First-principles data

| compound | space group | system | functional | remark | result |
|---|---|---|---|---|---|
| WSeS | No. 164 | - | HSE06 with spin–orbit coupling | - | intrinsic S at T = 600 K (DOS scattering model) -147 uV/K; intrinsic S at T = 900 K (DOS scattering model) -156 uV/K |
| C14H16N2O8Zn | P-1 | electrons | HSE06 with spin–orbit coupling | - | 900 K Seebeck coefficient when doped to 1e+18 carriers per cubic centimeter -703 uV/K; 900 K Seebeck coefficient when doped to 1e+19 carriers per cubic centimeter -505 uV/K; 900 K Seebeck coefficient when doped to 1e+20 carriers per cubic centimeter -306 uV/K; 900 K Seebeck coefficient when doped to 1e+21 carriers per cubic centimeter -103 uV/K |
| ZrGeTe₄ | No. 36 | - | r2SCAN+rVV10 and r2SCAN | - | piezoelectric stress coefficient e_33 maximized over crystal orientation 0.33 C m⁻²; largest longitudinal piezoelectric charge coefficient 8.2 pC/N; max. shear d coefficient 12.8 pC/N; magnitude of the hydrostatic piezoelectric coefficient d_h 6.9 pC/N; effective g_33 along the optimum direction 67.2 mV m/N; highest electromechanical coupling constant K² (thickness mode) 1.9 % |
| BiCa₂ | No. 139 | hole transport | HSE06 with spin–orbit coupling | - | 600 K Seebeck coefficient when doped to 1e+18 carriers per cubic centimeter -134 uV/K; 600 K Seebeck coefficient when doped to 1e+19 carriers per cubic centimeter 333 uV/K; 600 K Seebeck coefficient when doped to 1e+20 carriers per cubic centimeter 322 uV/K; 600 K Seebeck coefficient when doped to 1e+21 carriers per cubic centimeter 145 uV/K |
| SiO₂ | No. 36 | conduction electrons | r2SCAN with spin–orbit coupling | - | 900 K Seebeck coefficient when doped to 1e+18 carriers per cubic centimeter -565 uV/K; 900 K Seebeck coefficient when doped to 1e+19 carriers per cubic centimeter -368 uV/K; 900 K Seebeck coefficient when doped to 1e+20 carriers per cubic centimeter -178 uV/K |
| InScSe₂ | No. 166 | hole transport | HSE06 with spin–orbit coupling | - | 600 K Seebeck coefficient when doped to 1e+18 carriers per cubic centimeter 332 uV/K; 600 K Seebeck coefficient when doped to 1e+19 carriers per cubic centimeter 212 uV/K; 600 K Seebeck coefficient when doped to 1e+20 carriers per cubic centimeter 71 uV/K |
| CuCaP | No. 194 | - | r2SCAN with spin–orbit coupling | The undoped crystal's own electrons and holes change the coefficient by 10 μV/K or more up to 10¹⁹ per cm³ at 300 K, up to 10²⁰ at 600 K and up to 10²⁰ at 900 K, and the second set's often at heavier doping and lower temperature too. Those values hang on the overlap, and on giving electrons and holes the same relaxation time. r2SCAN can close a real gap. HSE06 gives these bands a gap of 0.40 eV | undoped electrical conductivity over relaxation time at 300 K 5.0 ×10¹⁸ per Ω m s; undoped electrical conductivity over relaxation time at 600 K 11 ×10¹⁸ per Ω m s; undoped electrical conductivity over relaxation time at 900 K 18 ×10¹⁸ per Ω m s |
| plumboselite (Pb₃O₅Se) | No. 36 | - | r2SCAN+rVV10 | - | phonon cutoff frequency 795 cm-1; ω_LO,max at Γ 795 cm-1; mean phonon frequency 268 cm-1; Debye temperature from the mean lattice vibrational frequency 514 K; largest phonon band gap 135 cm-1; ZPE 49.8 meV per atom |
| LiBO2 | I-42d | holes | HSE06 with spin–orbit coupling | - | 300 K Seebeck coefficient when doped to 1e+18 carriers per cubic centimeter 687 uV/K; 300 K Seebeck coefficient when doped to 1e+19 carriers per cubic centimeter 489 uV/K; 300 K Seebeck coefficient when doped to 1e+20 carriers per cubic centimeter 295 uV/K; 300 K Seebeck coefficient when doped to 1e+21 carriers per cubic centimeter 128 uV/K |
| MnMgSe₂ | No. 115 | 300 K | r2SCAN+rVV10 | - | κ_L 13 W m⁻¹ K⁻¹; lattice contribution to thermal conductivity in the isotopically pure limit 14 W m⁻¹ K⁻¹; lattice thermal conductivity at a grain size of 100 nm 6.0 W m⁻¹ K⁻¹; lattice component of thermal diffusivity 8.8 mm²/s; heat capacity at constant volume (C_v) 1.52 MJ/(m³ K); heat-capacity-weighted anharmonic linewidth-to-frequency ratio in percent 1.2 |
| V₈N | No. 136 | 300 K | r2SCAN | - | median v_g of heat-carrying phonons along the κ_max direction 2.0 km s⁻¹; median τ_ph (heat carriers, highest-κ direction) 21 ps |
| ordered Mg₀.₅Hg₀.₅Se | No. 31 | - | HSE06 with spin–orbit coupling | - | intrinsic Seebeck coefficient along the a axis at 900 K -367 uV/K; Seebeck tensor component S_bb at 900 K without doping -712 uV/K; undoped c-axis Seebeck coefficient at 900 K -545 uV/K |